Simulation summary

At the HSE06 level, Si substituting for B in a sheet of AlBN2 (1 in 8) shows a calculated widest band gap in the vicinity of the Fermi level of 2.547 eV, a calculated energy gap between occupied and unoccupied states of 1.655 eV, a net μ_spin per cell of 1 μB and a highest spin magnetic moment among all atomic sites of 0.101 μB.